{"formula": "Me2NH/IrO2(110) (clean surface)", "case": "associative (non-dissociative) adsorption at 0.83 nm⁻²", "xc": "vdW-DF2", "remark": "the thin slab distorts", "shortest N_ads–Ir_surf bond distance [Å]": 2.19}